Simulation summary

Task: estimate the r²SCAN result for tetragonal Zr2Si (dizirconium silicide) (I4/mcm, No. 140).
Answer: mean density of states in a window of roughly ±0.2 eV centred on EF 0.442 states/eV per atom

Q: What does OFR2 give for Ti3CoNi2Si3 (P3m1)?
A: The mean density of states in a window of roughly ±0.2 eV centred on EF is 0.512 states/eV per atom.

Q: What does r²SCAN give for monoclinic TiWCo2Si4 (P2/m, No. 10)?
A: The mean density of states in a window of roughly ±0.2 eV centred on EF is 0.497 states/eV per atom, the near-EF spin polarization is 3.03 % and the largest atomic spin magnetic moment is 0.598 Bohr magnetons.

Task: estimate the rVV10 result for rhombohedral SbS2H (R3m, No. 160).
Answer: mean density of states in a window of roughly ±0.2 eV centred on EF 0.715 states/eV per atom and mean carrier speed at the Fermi energy 4.124 10⁵ m/s

Q: What does r²SCAN give for tetragonal ordered TaW0.8Mo0.2 (P4/mmm, No. 123) (+1.5% uniaxial strain along [110])?
A: The mean density of states in a window of roughly ±0.2 eV centred on EF is 0.683 states/eV per atom, the total energy per atom referenced to zero strain is 2.402 meV atom⁻¹ and the uniaxial stress (tension positive) is 2.932 GPa.

Task: estimate the HSE06+D3(BJ) result for 1T-NbTe2 (P-3m1) (-2.4% uniaxial strain along [11-20]).
Answer: mean density of states in a window of roughly ±0.2 eV centred on EF 0.494 states/eV per atom, mean carrier speed at the Fermi energy 5.866 10⁵ m/s, total energy per atom referenced to zero strain 5.334 meV atom⁻¹ and uniaxial stress (tension positive) -3.056 GPa

Task: estimate the BEEF-vdW result for MnGaAl (P42/mmc).
Answer: mean density of states in a window of roughly ±0.2 eV centred on EF 0.429 states/eV per atom, near-EF spin polarization -9.39 %, shear modulus (VRH average) 66.82 GPa, Hill-averaged Young's modulus 163.3 GPa, single-crystal elastic constant C11 220.9 GPa and single-crystal elastic constant C12 -3.97 GPa

Q: What does GGA-PBEsol give for orthorhombic Ti2Ta3V3 (Immm, No. 71) (at 5 GPa)?
A: The mean density of states in a window of roughly ±0.2 eV centred on EF is 1.552 states/eV per atom.